Relaxed structures from a DFT study of interstitial Ni at the Ga core of the 30° Shockley partial in GaP (F-43m)

They can include metastable forms and reference structures, such as a clean host or a free molecule. Learned potentials proposed many of the starting structures, and made any amorphous part.

The defect in the dipole's cell (Ga288NiP288, charge +1, net moment 1 μB), relaxed in r2SCAN:
577
Lattice="20.6184 -18.908 0.9328 19.5518 18.908 -0.8187 0 0 15.4207" pbc="T T T"
P 12.018 9.038 -0.337
Ga 27.619 9.834 -0.278
P 16.534 5.894 -0.173
Ga 25.437 6.675 -0.198
P 18.741 9.032 -0.154
P 25.411 9.031 -0.202
Ga 14.265 9.81 -0.216
Ga 20.968 9.815 -0.151
P 14.297 12.176 -0.183
P 21.069 2.742 -0.067
Ga 16.598 3.537 -0.11
Ga 23.283 3.532 -0.093
P 23.222 5.889 -0.146
Ga 18.765 6.673 -0.143
P 20.97 12.175 -0.116
Ga 16.538 12.965 -0.12
Ga 23.19 12.96 -0.144
P 23.212 15.319 -0.071
Ga 21.181 0.385 0.045
P 16.611 15.327 -0.027
Ga 18.847 16.133 -0.011
P 12.472 -0.442 0.141
Ga 14.627 0.395 0.053
Ga 25.81 -2.747 0.25
Ga 12.493 -2.808 0.277
P 28.165 -6.683 0.397
Ga 10.316 -6.057 0.45
P 30.425 -3.496 0.437
Ga 30.409 -5.877 0.511
P 10.346 -3.743 0.456
P 8.069 -6.734 0.57
Ga 5.864 -2.788 0.688
Ga 32.694 -2.706 0.838
P 5.906 -0.411 0.822
Ga 3.758 0.424 0.928
P 39.637 -0.405 1.057
Ga 37.433 0.399 1.115
P 32.859 -0.361 1.238
P 4.057 2.772 1.155
Ga 6.328 3.54 1.22
P 6.383 5.902 1.32
Ga 33.162 3.615 1.444
P 33.199 5.96 1.476
Ga 8.638 6.655 1.503
P 9.214 -0.601 1.616
P 10.985 2.696 1.626
P 30.953 2.884 1.608
Ga 28.755 6.736 1.607
P 28.742 9.08 1.628
Ga 10.897 9.842 1.569
Ga 13.214 3.527 1.734
P 13.162 5.888 1.662
P 26.559 5.899 1.717
Ga 15.402 6.671 1.742
P 15.389 9.033 1.723
Ga 24.299 9.813 1.734
P 17.723 2.745 1.84
P 24.402 2.747 1.838
Ga 19.946 3.53 1.849
Ga 26.609 3.537 1.773
P 19.884 5.887 1.792
Ga 22.106 6.672 1.782
P 22.079 9.03 1.772
Ga 17.625 9.816 1.772
P 17.641 12.178 1.809
P 24.295 12.17 1.765
Ga 19.872 12.968 1.823
P 28.896 -0.408 1.899
Ga 24.532 0.39 1.941
P 19.925 15.329 1.908
Ga 22.149 16.131 1.886
P 15.651 -0.401 2.033
P 22.323 -0.405 1.973
Ga 11.305 0.373 1.995
Ga 17.861 0.391 1.991
P 18.008 -16.142 2.119
Ga 20.234 -15.344 2.088
P 20.229 -3.545 2.108
Ga 15.776 -2.758 2.133
Ga 22.45 -2.761 2.114
P 20.295 -12.983 2.163
Ga 15.864 -12.178 2.22
Ga 22.527 -12.199 2.175
P 15.867 -9.824 2.244
P 22.548 -9.837 2.203
Ga 24.784 -9.058 2.248
Ga 18.088 -9.043 2.203
P 18.066 -6.685 2.187
P 24.775 -6.694 2.223
Ga 20.289 -5.903 2.173
P 13.572 -3.561 2.221
P 26.968 -3.543 2.206
Ga 13.612 -5.92 2.262
Ga 27.01 -5.906 2.296
Ga 9.19 -2.889 2.308
Ga 29.2 -2.727 2.271
Ga 30.939 0.63 2.252
P 29.279 -9.871 2.397
Ga 11.418 -9.071 2.369
P 11.404 -6.723 2.397
P 31.54 -6.687 2.464
Ga 6.956 -5.957 2.51
P 6.974 -3.606 2.562
Ga 7.213 0.391 2.63
Ga 33.789 -5.921 2.66
P 33.841 -3.556 2.742
Ga 36.109 -2.778 2.832
P 2.731 -0.408 2.86
Ga 0.533 0.404 2.915
P 36.337 -0.419 3.027
Ga 34.148 0.364 3.128
P 7.498 2.709 3.135
P 34.247 2.755 3.322
Ga 32.095 6.729 3.423
Ga 9.779 3.441 3.479
Ga 29.881 3.702 3.541
P 9.774 5.831 3.462
P 29.856 6.024 3.533
P 12.018 9.034 3.521
Ga 12.014 6.655 3.566
P 25.416 9.041 3.65
Ga 14.26 9.82 3.637
Ga 27.629 9.841 3.572
P 14.35 2.74 3.704
P 27.725 2.757 3.692
Ga 16.588 3.526 3.749
P 16.529 5.885 3.684
P 23.228 5.892 3.706
Ga 18.762 6.669 3.713
Ga 25.444 6.684 3.65
P 18.743 9.03 3.7
Ga 20.971 9.817 3.705
P 14.282 12.189 3.666
P 20.982 12.18 3.738
Ga 16.524 12.967 3.737
Ga 23.206 12.97 3.71
Ga 27.796 0.376 3.831
P 21.073 2.744 3.785
Ga 23.284 3.534 3.759
P 16.577 15.329 3.827
P 23.259 15.335 3.782
Ga 18.817 16.13 3.845
P 19.003 -0.402 3.91
P 25.603 -0.406 3.905
Ga 14.475 0.39 3.932
Ga 21.208 0.388 3.891
P 21.331 -16.138 4.01
Ga 23.571 -15.341 4.022
Ga 19.11 -2.759 4.026
P 12.232 -0.418 4.039
Ga 16.904 -15.345 4.063
P 16.961 -12.982 4.131
P 23.64 -12.981 4.106
Ga 19.184 -12.194 4.099
P 19.198 -9.833 4.127
Ga 21.426 -9.05 4.127
P 21.409 -6.69 4.109
Ga 16.953 -5.906 4.116
Ga 23.639 -5.911 4.135
P 23.582 -3.551 4.061
P 16.899 -3.549 4.056
Ga 12.44 -2.771 4.137
Ga 25.808 -2.757 4.095
Ga 25.882 -12.203 4.171
P 25.915 -9.835 4.189
Ga 14.759 -9.048 4.183
P 14.738 -6.695 4.174
P 28.171 -6.672 4.247
P 12.546 -9.839 4.265
Ga 28.158 -9.052 4.296
Ga 10.26 -5.899 4.313
Ga 30.412 -5.844 4.345
P 10.222 -3.508 4.326
P 30.443 -3.454 4.254
P 8.06 -6.714 4.423
Ga 5.937 -2.788 4.537
P 6.185 -0.421 4.633
Ga 32.733 -2.736 4.674
Ga 31.007 0.629 4.73
Ga 3.938 0.397 4.75
P 39.582 -0.409 4.931
Ga 37.386 0.4 4.997
P 4.088 2.76 5.001
P 33.057 -0.413 5.071
Ga 6.346 3.53 5.06
P 6.393 5.897 5.164
Ga 33.186 3.616 5.27
P 33.208 5.961 5.329
P 30.988 2.878 5.415
Ga 8.643 6.657 5.35
Ga 10.894 9.853 5.418
P 10.943 2.671 5.506
P 13.151 5.871 5.521
Ga 28.747 6.752 5.477
P 28.739 9.091 5.488
Ga 13.194 3.502 5.599
Ga 26.598 3.55 5.602
P 19.886 5.887 5.646
P 26.553 5.91 5.572
Ga 15.394 6.662 5.595
Ga 22.108 6.67 5.634
P 15.386 9.027 5.572
P 22.079 9.028 5.627
Ga 17.623 9.812 5.625
Ga 24.298 9.809 5.589
P 24.29 12.164 5.625
P 29.064 -0.341 5.729
P 17.729 2.745 5.693
P 24.395 2.75 5.692
Ga 19.951 3.53 5.702
P 17.643 12.175 5.657
Ga 19.873 12.967 5.673
P 19.926 15.329 5.748
Ga 22.153 16.136 5.724
P 15.673 -0.405 5.831
P 22.299 -0.406 5.844
Ga 17.878 0.391 5.813
Ga 24.498 0.392 5.815
Ga 20.225 -15.341 5.946
P 17.998 -16.14 5.976
P 20.292 -12.98 6.019
Ga 22.523 -12.191 6.032
P 18.065 -6.685 6.048
Ga 20.287 -5.904 6.031
P 13.576 -3.565 6.043
P 20.225 -3.546 5.968
P 26.99 -3.521 6.05
Ga 15.779 -2.762 5.973
Ga 22.443 -2.762 5.966
Ga 11.176 0.364 6.045
Ga 15.87 -12.175 6.073
P 15.869 -9.821 6.103
P 22.549 -9.829 6.058
Ga 18.09 -9.042 6.06
Ga 24.786 -9.049 6.104
P 24.783 -6.684 6.076
Ga 13.617 -5.923 6.102
Ga 27.02 -5.888 6.145
Ga 29.224 -2.678 6.088
P 29.281 -9.869 6.248
Ga 11.418 -9.072 6.191
P 11.408 -6.726 6.189
P 31.531 -6.673 6.309
Ga 6.95 -5.968 6.376
Ga 9.158 -2.886 6.376
Ga 33.782 -5.917 6.52
P 6.951 -3.622 6.456
P 33.827 -3.552 6.618
Ga 36.09 -2.769 6.697
P 2.763 -0.401 6.652
Ga 0.56 0.404 6.725
Ga 7.082 0.409 6.685
P 36.278 -0.406 6.921
Ga 34.079 0.425 7.026
P 7.461 2.738 7.012
P 9.155 -0.594 7.062
P 34.239 2.788 7.184
Ga 9.756 3.462 7.348
Ga 29.879 3.626 7.349
P 9.766 5.845 7.319
Ga 32.09 6.736 7.272
P 29.868 5.975 7.372
Ga 12.01 6.66 7.419
P 12.017 9.04 7.37
Ga 27.618 9.838 7.429
P 27.706 2.784 7.531
P 16.535 5.894 7.537
Ga 25.436 6.678 7.507
P 25.41 9.034 7.507
Ga 14.264 9.813 7.488
P 14.293 12.18 7.51
Ga 27.868 0.433 7.607
P 14.374 2.74 7.557
P 21.07 2.743 7.644
Ga 16.599 3.537 7.601
Ga 23.283 3.533 7.615
P 23.222 5.89 7.564
Ga 18.766 6.673 7.567
P 18.741 9.032 7.556
Ga 20.968 9.814 7.56
P 20.971 12.174 7.594
Ga 16.535 12.964 7.586
Ga 23.191 12.959 7.566
P 23.213 15.319 7.639
P 25.662 -0.389 7.728
P 16.596 15.327 7.668
Ga 18.839 16.133 7.694
P 18.968 -0.399 7.776
Ga 14.628 0.395 7.764
Ga 21.182 0.386 7.757
P 21.339 -16.139 7.856
Ga 16.907 -15.341 7.923
Ga 23.579 -15.343 7.866
P 16.884 -3.542 7.914
P 23.585 -3.544 7.909
Ga 19.1 -2.756 7.883
Ga 25.807 -2.744 7.926
P 12.472 -0.442 7.851
P 16.963 -12.979 7.988
P 23.643 -12.983 7.953
Ga 19.186 -12.193 7.956
Ga 25.888 -12.212 8.019
P 19.203 -9.832 7.983
P 25.916 -9.841 8.042
Ga 14.749 -9.044 8.038
Ga 21.43 -9.048 7.983
P 14.724 -6.687 8.032
P 21.416 -6.687 7.964
Ga 16.943 -5.901 7.973
Ga 23.645 -5.904 7.987
Ga 12.494 -2.807 7.988
P 12.528 -9.818 8.12
Ga 28.158 -9.056 8.149
P 28.166 -6.674 8.1
P 30.412 -3.455 8.099
Ga 10.316 -6.056 8.16
Ga 30.403 -5.844 8.194
P 10.347 -3.742 8.167
P 8.069 -6.731 8.279
Ga 5.864 -2.789 8.398
Ga 32.674 -2.713 8.526
P 5.906 -0.411 8.534
Ga 3.758 0.424 8.64
P 39.641 -0.407 8.772
Ga 37.439 0.397 8.827
P 32.879 -0.365 8.909
P 4.058 2.773 8.866
Ga 6.328 3.541 8.931
P 6.384 5.904 9.03
Ga 33.172 3.614 9.138
P 33.204 5.96 9.181
Ga 8.639 6.657 9.213
P 9.214 -0.601 9.326
P 10.985 2.696 9.336
P 30.947 2.934 9.28
Ga 28.752 6.748 9.308
P 28.741 9.089 9.336
Ga 10.895 9.848 9.272
Ga 13.214 3.527 9.444
P 13.163 5.889 9.371
P 26.557 5.912 9.427
P 15.389 9.035 9.429
Ga 24.3 9.813 9.445
P 24.405 2.752 9.547
Ga 26.608 3.554 9.471
P 19.885 5.888 9.503
Ga 15.402 6.672 9.45
Ga 22.107 6.672 9.492
P 22.08 9.03 9.483
Ga 17.625 9.817 9.481
P 17.64 12.179 9.516
P 24.295 12.17 9.475
Ga 19.871 12.967 9.533
P 28.893 -0.382 9.577
Ga 24.541 0.396 9.648
P 17.724 2.746 9.552
Ga 19.947 3.53 9.56
P 19.921 15.329 9.614
Ga 22.148 16.13 9.595
P 15.651 -0.4 9.745
P 22.331 -0.401 9.688
Ga 11.305 0.373 9.705
Ga 17.862 0.392 9.703
P 18.009 -16.143 9.829
Ga 20.234 -15.344 9.799
P 20.232 -3.543 9.818
Ga 15.778 -2.757 9.844
Ga 22.453 -2.757 9.818
Ga 30.948 0.664 9.796
P 20.296 -12.983 9.874
Ga 15.868 -12.176 9.928
Ga 22.528 -12.198 9.886
P 22.55 -9.835 9.913
Ga 18.09 -9.042 9.912
P 18.068 -6.684 9.897
P 24.778 -6.691 9.932
Ga 20.291 -5.901 9.882
P 13.573 -3.559 9.932
P 26.945 -3.538 9.894
Ga 29.159 -2.709 9.922
P 15.869 -9.822 9.953
Ga 24.785 -9.055 9.957
Ga 13.613 -5.918 9.972
Ga 27.012 -5.901 9.998
Ga 9.19 -2.889 10.018
P 29.28 -9.867 10.104
Ga 11.419 -9.068 10.078
P 11.405 -6.72 10.108
P 31.538 -6.674 10.155
Ga 6.957 -5.958 10.221
P 6.975 -3.607 10.272
Ga 7.214 0.391 10.341
Ga 33.795 -5.94 10.361
P 33.847 -3.571 10.422
Ga 36.122 -2.782 10.539
P 2.731 -0.408 10.572
Ga 0.534 0.404 10.629
P 36.33 -0.422 10.74
Ga 34.132 0.349 10.809
P 7.499 2.71 10.845
P 34.239 2.744 11.03
Ga 32.101 6.734 11.127
Ga 9.779 3.442 11.189
Ga 29.877 3.737 11.227
P 9.774 5.833 11.171
P 29.857 6.049 11.237
P 12.017 9.037 11.226
Ga 12.014 6.656 11.274
Ga 14.262 9.816 11.346
Ga 27.631 9.84 11.285
P 14.35 2.74 11.414
P 27.728 2.784 11.396
P 16.529 5.887 11.393
P 23.229 5.893 11.418
Ga 18.762 6.67 11.424
Ga 25.444 6.685 11.363
P 18.742 9.031 11.41
P 25.417 9.042 11.363
Ga 20.97 9.817 11.415
P 14.286 12.186 11.374
P 20.982 12.18 11.448
Ga 16.529 12.965 11.447
Ga 23.206 12.97 11.42
Ga 27.828 0.413 11.518
P 21.075 2.745 11.496
Ga 16.588 3.527 11.46
Ga 23.287 3.535 11.469
P 16.581 15.328 11.539
P 23.258 15.334 11.491
P 19.006 -0.401 11.622
P 25.632 -0.39 11.619
Ga 14.475 0.39 11.642
Ga 21.211 0.389 11.602
Ga 18.821 16.13 11.554
P 21.332 -16.137 11.721
Ga 23.572 -15.34 11.733
Ga 19.114 -2.758 11.737
P 12.231 -0.418 11.75
Ga 16.902 -15.35 11.772
P 16.959 -12.985 11.84
P 23.641 -12.979 11.816
Ga 19.184 -12.195 11.809
P 19.199 -9.833 11.837
Ga 21.427 -9.049 11.837
P 21.412 -6.687 11.819
Ga 16.955 -5.904 11.826
Ga 23.644 -5.908 11.843
P 16.902 -3.547 11.767
P 23.585 -3.545 11.771
Ga 12.44 -2.771 11.848
Ga 25.807 -2.742 11.786
Ga 25.885 -12.201 11.881
P 25.918 -9.831 11.899
Ga 14.762 -9.045 11.892
P 14.74 -6.692 11.884
P 30.366 -3.452 11.926
P 12.548 -9.835 11.974
Ga 28.164 -9.049 12.006
P 28.181 -6.66 11.955
Ga 10.261 -5.899 12.024
P 10.222 -3.508 12.037
P 8.061 -6.715 12.136
Ga 30.441 -5.866 12.063
Ga 5.936 -2.788 12.247
Ga 31.083 0.817 12.243
P 6.186 -0.421 12.343
Ga 32.889 -2.81 12.406
Ga 3.94 0.397 12.461
P 39.573 -0.408 12.642
Ga 37.375 0.401 12.713
P 4.089 2.76 12.711
Ni 30.931 -1.472 12.833
P 33.054 -0.431 12.8
Ga 6.347 3.53 12.77
P 6.394 5.897 12.874
Ga 33.2 3.627 12.981
P 33.21 5.969 13.038
P 30.975 2.938 13.13
Ga 8.644 6.657 13.06
Ga 10.898 9.846 13.129
P 10.942 2.671 13.216
P 13.151 5.872 13.231
Ga 28.75 6.745 13.197
P 28.741 9.086 13.203
Ga 13.193 3.503 13.309
Ga 26.602 3.549 13.321
P 26.555 5.908 13.287
Ga 15.394 6.663 13.306
Ga 22.108 6.67 13.345
P 15.385 9.028 13.284
P 22.078 9.028 13.338
Ga 17.623 9.812 13.335
Ga 24.298 9.809 13.301
P 24.29 12.164 13.336
P 29.071 -0.357 13.442
P 17.729 2.746 13.403
P 24.398 2.75 13.404
Ga 19.951 3.53 13.413
P 19.886 5.888 13.357
P 17.643 12.175 13.369
Ga 19.874 12.967 13.383
Ga 22.154 16.136 13.434
P 15.672 -0.405 13.541
Ga 17.876 0.391 13.523
Ga 24.507 0.393 13.528
P 19.927 15.33 13.459
P 22.307 -0.404 13.554
P 17.993 -16.14 13.688
Ga 20.223 -15.341 13.657
P 20.29 -12.981 13.73
Ga 22.522 -12.192 13.742
Ga 20.29 -5.903 13.741
P 20.229 -3.545 13.679
Ga 15.779 -2.762 13.683
Ga 22.449 -2.76 13.681
Ga 15.874 -12.172 13.783
P 15.87 -9.819 13.813
P 22.549 -9.83 13.768
Ga 24.787 -9.053 13.815
Ga 18.091 -9.041 13.771
P 18.067 -6.683 13.758
P 24.782 -6.686 13.787
Ga 13.617 -5.923 13.812
P 13.576 -3.565 13.754
P 26.948 -3.534 13.764
Ga 11.175 0.364 13.755
Ga 11.419 -9.074 13.902
P 11.408 -6.727 13.9
Ga 27.023 -5.909 13.859
Ga 29.173 -2.799 13.899
P 29.282 -9.868 13.958
P 31.543 -6.675 14.033
Ga 6.95 -5.969 14.088
Ga 9.158 -2.886 14.086
Ga 33.801 -5.939 14.242
P 6.95 -3.622 14.166
P 33.878 -3.573 14.374
Ga 36.126 -2.765 14.423
P 2.762 -0.401 14.36
Ga 0.559 0.404 14.434
Ga 7.082 0.409 14.395
P 36.248 -0.397 14.631
P 7.461 2.738 14.723
P 9.155 -0.595 14.773
Ga 34.037 0.441 14.785
P 34.23 2.798 14.904
P 9.766 5.845 15.029
Ga 32.089 6.732 14.988
Ga 9.756 3.462 15.059
Ga 29.872 3.602 15.115
P 29.871 5.956 15.091
Ga 12.01 6.659 15.13
P 27.704 2.757 15.246
P 14.373 2.74 15.267
P 25.667 -0.396 15.442
Ga 27.885 0.401 15.362
P 18.967 -0.4 15.483
P 21.338 -16.139 15.565
Ga 16.905 -15.339 15.637
Ga 23.578 -15.344 15.576
P 16.884 -3.543 15.624
P 23.588 -3.546 15.626
Ga 19.1 -2.757 15.593
P 16.961 -12.978 15.699
P 23.642 -12.984 15.663
Ga 19.185 -12.193 15.667
Ga 25.887 -12.214 15.73
P 19.202 -9.832 15.693
Ga 14.748 -9.046 15.749
Ga 21.429 -9.048 15.694
P 14.723 -6.689 15.742
P 21.415 -6.688 15.674
Ga 16.942 -5.902 15.683
Ga 23.646 -5.907 15.701
P 12.526 -9.822 15.83
P 25.914 -9.845 15.753
Ga 28.157 -9.064 15.862
